First-principles data

Within DFT-LDA, SnSiO4 (space group P-6m2, no. 187) (using the GeSiO4 cell parameters) is found to have a theoretical smallest direct gap of 4.158 eV.
Within PW91, Hf2S (space group P63/mmc) is found to have a density of states within about 0.2 eV of the Fermi energy of 0.404 states/eV per atom.
Ni2HgSn (space group P-3m1, no. 164) was studied in PET-OMat-S (machine-learned potential) (remark: without LO-TO splitting), where its highest-frequency Γ mode without LO–TO splitting equals 242 1/cm.
Hf5C2N3 (space group C2/m) (-4.5% biaxial strain in the (001) plane) was studied in MACE-MPA-0 (machine-learned potential), where its atomic volume equals 11 Å³/atom.
Sr2ZrSnO6 (space group P4/mmm, no. 123) was studied in DFT (PBE), where its ΔH_f equals -2.7 eV per atom.
A 2D sheet of GeI2 was studied in PET-OMAD-S (machine-learned potential), where its average in-plane Young's modulus Y_2D equals 20.03 N/m.
ZrTi3Si3Ge (space group Pm) (+2.4% biaxial strain in the (001) plane) was studied in DFT (PBEsol), where its density of states within about 0.2 eV of the Fermi energy equals 0.305 states/eV per atom, its strain energy equals 14.35 meV atom⁻¹ and its mean in-plane stress σ_∥ (positive = tensile) equals 6.109 GPa.
Within DFT (PBE), SnGeS2 (space group P4/mmm, no. 123) is found to have a C44 of 24.44 GPa, an isotropic Poisson ratio (VRH) of 0.238, a speed of sound (longitudinal, polycrystalline) of 4.773 km s⁻¹, a polycrystalline transverse sound velocity of 2.799 km s⁻¹ and a Θ_D (elastic) of 326.4 K.